formula  space group  system  method  remark  result
SiCl$_3$F(ads) → SiCl$_3$(ads) + F(ads) on C54-TiSi$_2$(131) (Si/Ti termination, a < b < c)  -  -  r2SCAN+rVV10//rev-vdW-DF2  the same calculation in rev-vdW-DF2 missed its lab check; the path may rise further; only an estimate, as no saddle converged; further bonds break past the saddle  activation barrier from the adsorbed reactant 0.12 eV; energy of the transition state relative to the gas-phase reactant -0.68 eV
the gas-phase dissociative electron attachment e⁻ + RuH(iPr-amd)(CO)2 → Ru(iPr-amd)(CO)2⁻ + H  -  iPr-amd: N,N'-diisopropylacetamidinato  ωB97M-V//ωB97X-D3(BJ)  not checked against measurements  thermochemical threshold energy at 0 K 1.21 eV
amorphous In-Ga-Zn oxide (In:Ga:Zn = 3:1:2)  -  O atom (bonded to 1 In, 1 Ga and 1 Zn; to 2 In, 1 Ga and 1 Zn without the defect; 3.42 Å from the defect) at interstitial H (charge -1; as H on metal; nearest metals Zn at 1.6 Å, Zn at 1.8 Å, Zn at 3.0 Å, Zn at 3.6 Å and Ga at 3.7 Å)  HSE06 on r2SCAN geometries  such values missed their lab check; a learned potential made the glass; usually not the lowest form at this charge; includes a lasting rearrangement of the glass  quadrupole coupling C_Q of ¹⁷O 3.47 MHz
HCHO* → CH$_2$* + O* on EtCp-precovered Ir(111) (1.9 EtCp/nm²)  -  1.61 nm² of surface per periodic cell  harmonic transition-state theory on rev-vdW-DF2  this method missed its lab check on clean surfaces' barriers; an adsorbed state may be short-lived  log10 of the backward rate constant in s⁻¹ (300 °C, per site at unit coverages) 3.0
bond scission N$_2$H$_4$(a) → NH$_2$NH(a) + H(a) on Mo(321) with an ethylbenzene adlayer of 1.2 molecules/nm²  -  1.67 nm² cell, PhEt: ethylbenzene  harmonic transition-state theory on optB88-vdW//rev-vdW-DF2  the same calculation in rev-vdW-DF2 missed its lab check on clean surfaces' barriers  log10 of the forward rate constant in s⁻¹ (200 °C) 8.5; log10 of the forward rate constant in s⁻¹ (300 °C) 9.3; log10 of the forward rate constant in s⁻¹ (400 °C) 9.9; log10 of the backward rate constant in s⁻¹ (300 °C, per site at unit coverages) -1.9
outward H diffusion at PtSi(011) (Si-terminated)  -  axes b < a < c, the most weakly bound atom of an adsorbed layer of 10.1 H atoms/nm² (8 per cell), with the others left on the surface, from its most stable site 2.37 to 4.73 Å deep to that up to 2.37 Å deep, no tunneling  BEEF-vdW + harmonic transition-state theory on rescaled rev-vdW-DF2 geometries and vibrations  not checked against measurements  log10 of the rate constant in s⁻¹ (200 °C) 10.4; log10 of the rate constant in s⁻¹ (300 °C) 10.8; log10 of the rate constant in s⁻¹ (400 °C) 11.1
amorphous SrTiO3  -  reaction Ti-O + H2 → Ti-H + H-O of one molecule with one Ti-O bond, at one 1.74 Å bond picked as typical, with the attacked Ti bonded to 5 O, and the leaving O to 1 Ti and 3 Sr at angles of 111°, 127° and 142° to the bond  PBE0-D3(BJ) on r2SCAN+rVV10 geometries  a learned potential made the glass; reducing the cations instead may be far more favourable; the attacked bond doesn't fully break  calculated gap of the cell at Γ (at the transition state) 4.86 eV; calculated gap of the cell at Γ (in the product) 5.20 eV
Aurivillius-phase SrBi$_2$Ta$_2$O$_9$  Cmc2$_1$  $\mathrm{Cr_{Ta}}$  r2SCAN with HSE06 band edges  a charge may not be stable; such peaks were too low in GaN; this method missed its lab check on levels  emission peak if radiative (electron capture at charge 0) 1.03 eV
a-GeSe$_2$  -  reaction Se-Se + H2S → Se-SH + H-Se of one molecule with one Se-Se bond, at one 2.36 Å bond picked as typical, with the attacked Se bonded to 1 Se and 1 Ge, and the leaving Se to 1 Ge and 1 Se at an angle of 98° to the bond  r2SCAN on r2SCAN+rVV10 geometries  barely checked against measurements; a learned potential made the glass; other bonds change too; probably about 0.2 eV too low, to judge by coupled cluster on molecules; the highest of 2 saddles  transition-state energy (relative to the free gas and the empty glass) 2.04 eV; activation barrier (from the molecule's lowest state beside the bond) 1.95 eV
bulk FeCl2  C2/m  etch reaction FeCl2(s) + 2 CO(g) → FeCl2(CO)2(g)  rev-vdW-DF2//r2SCAN+rVV10  only r2SCAN+rVV10 has a lab check's verdict  overall reaction energy per atom removed 0.02 eV
Ru2Al3  I4/mmm  Pt migration by the vacancy mechanism, starting from Pt on Al's site and a vacancy of Al, whose lowest pair has Pt moved to Ru's site  r²SCAN  -  Bader charge of Pt (at the transition state) -2.16 e; magnetic moment of Pt (at the transition state) 0 μB; relaxation volume (at the transition state) -3.8 Å³; shortest Pt-Al distance (at the transition state) 2.46 Å; shortest Pt-Ru distance (at the transition state) 2.66 Å
SiH3SiHSiH3 adsorbed on Si-terminated tetragonal WSi2(112) precovered with 8.0 Cl per nm²  -  1.24 nm² cell  rev-vdW-DF2  the surface itself rearranges; the layer rearranges into a higher form than its reference, and a lower one may exist; the layer has a lower arrangement that the search missed; may include a further rebuilding of the surface  shortest bond from adsorbate Si to surface Si 2.41 Å; longest Si-H bond length within the adsorbate 1.50 Å; Si-Si bond length within the adsorbate 2.36 Å